crystal & space group & system & method & remark & result \\
\hline
the reaction TaNF3* → TaF3* + N* on N-terminated ε-TaN(10-11) & - & - & RPBE//rev-vdW-DF2 & this method puts whole depositions too far uphill & energy of reaction with all species adsorbed separately 0.80 eV \\
O-covered TiN(100) at a coverage of 5.6 O atoms/nm², starting from the clean surface & - & 0.71 nm² cell & r2SCAN+rVV10 & a rebuilt layer, which a real surface needn't reach & mean Bader charge per added oxygen atom bonded to 2 Ti -1.13 e; mean O-Ti bond length for added oxygen bonded to 2 Ti 1.811 Å \\
amorphous InGaZnO4 & - & O atom (bonded to 1 In, 2 Ga and 1 Zn; 2.63 Å from the defect) at an O vacancy (charge 0; the missing O was bonded to 2 In and 1 Ga; nearest metals In at 1.4 Å, Ga at 1.7 Å, In at 2.2 Å, Ga at 3.7 Å and Ga at 3.7 Å) & HSE06 on r2SCAN geometries & such values missed their lab check; a learned potential made the glass & ¹⁷O C_Q -4.29 MHz \\
[LaF(H2O)8]²⁺(aq) & - & capped square antiprismatic, singlet & B3LYP-D4/C-PCM with no outer waters & - & d(O–H) of the most positively charged hydrogen 0.970 Å; ZPE correction 496.2 kJ/mol; number of atoms coordinated to La 9 \\
ZnEt2 adsorbed on hydroxylated bixbyite In2O3(111), with 3.4 bridging OH per nm² & - & coverage 0.56 per nm², intact & r2SCAN+rVV10 & at best metastable, as a reacted form is lower in r2SCAN+rVV10; a bond of the surface opens & adsorbate charge state from Bader charge analysis (net charge, electron gain negative) 0.08 e; adsorption-induced vacuum level shift 0.05 eV \\
wurtzite AlN & P63mc & O on N's site next to interstitial H, charge 0, Cs symmetry, atom: the defect's H, with 3 Al as neighbours & r2SCAN & - & ω_E (stiffest axis, all other atoms clamped) 1931 cm^-1; Einstein-oscillator wavenumber ν̃_E for one atom vibrating along its second-stiffest axis in an otherwise rigid lattice 1501 cm^-1; lowest principal Einstein frequency of the atom with the rest of the lattice held fixed 1261 cm^-1 \\
gaseous AlCl(NHtBu) & - & name: (tert-butylamido)chloroaluminium & binary-encounter-Bethe (BEB) theory on Hartree-Fock orbitals with an ωB97M-V threshold & not checked against measurements & total EI cross section (8 eV) 0.0359 Å²; total EI cross section (10 eV) 0.408 Å²; total EI cross section (12 eV) 0.939 Å²; total EI cross section (15 eV) 2.64 Å²; total EI cross section (20 eV) 6.86 Å²; total EI cross section (30 eV) 12.8 Å² \\
alpha-quartz SiO2 & - & gold interstitial, charge +2, spin 1/2, about C2 symmetry & r2SCAN on HSE06 geometries & - & N↑ − N↓ summed over all Au atoms 0.55 electrons; N↑ − N↓ summed over all O atoms 0.46 electrons; N↑ − N↓ summed over all Si atoms -0.01 electrons \\
freestanding Hf0.5Zr0.5O2 membrane with (001) faces and 4 cation layers, derived from the monoclinic P21/c polymorph & - & Hf and Zr in alternate planes, bare & r2SCAN+rVV10 & not checked against measurements & surface stress along the 5.11 Å cell edge (tensile positive) 2.86 N/m; surface stress component perpendicular to the 5.11 Å axis (positive in tension) 4.16 N/m; shear surface stress abs(f_12) (axis 1 along the 5.11 Å lattice vector) 5.53 N/m \\
Ir(111)-supported Ti5 cluster & - & lowest form found, unreacted with the surface & PBEsol & the same calculation in r2SCAN+rVV10 missed its lab check & E_b = [n E_adatom/slab − E_cluster/slab − (n − 1) E_slab]/n -0.51 eV; dissociation energy for loss of one atom as an isolated adatom -0.93 eV; formation energy per atom relative to the bulk metal -0.85 eV; binding energy per atom relative to free atoms (positive = bound) 6.68 eV; binding energy relative to separate adsorbed clusters of 3 and 2 atoms (positive if bound) -1.18 eV \\
gas-phase dissociation AuMe(PF3)⁺ → AuMe + PF3⁺ & - & - & ωB97M-V//ωB97X-D3(BJ) & not checked against measurements & ΔE of dissociation at 0 K 3.86 eV \\
Cu (111), bare & - & reaction Et2S → C2H5S* + C2H5* (Et2S = diethyl sulfide), 0.88 nm² cell & r2SCAN+rVV10 & this method missed its lab check on barriers; a structure isn't fully relaxed & activation barrier from the adsorbed state 1.42 eV; TS energy relative to separated reactants 0.16 eV \\
gaseous CHF2CFOCH2CF3 & - & - & ωB97M-V//ωB97X-D3(BJ) & not checked against measurements & adiabatic electron affinity (optimised anion fragmented but still loosely held together) 3.31 eV \\
gas-phase dissociation CoCl2(py)⁺ → CoCl(py)⁺ + Cl & - & py: pyridine & ωB97M-V//ωB97X-D3(BJ) & not checked against measurements & ΔE of dissociation at 0 K 1.76 eV \\
the second transition state in the aqueous cleavage of the Ti-N bond of Ti(OH)3-NHTi(OH)3 (a cluster model of the oxidised surface of a nitride of Ti) by HO2⁻ (keeping its O-O bond) & - & 3 further explicit waters, etchant at 1 mol/L, a path on which the metal first binds the new group; at this point: 2 H transfers & B3LYP-D4/C-PCM & - & length of the Ti–N bond to the leaving group 2.185 Å; imaginary-mode frequency ν_i (magnitude) 625 cm^-1 \\
IrAl & Pm-3m & free-standing 0.49 nm diameter [110] nanowire, 6 atoms per repeat, as Al3Ir3 & RPBE on rescaled r2SCAN geometries & this method missed its lab check on elements' work functions; counted from a Fermi level inside its gap & work function Φ 4.47 eV \\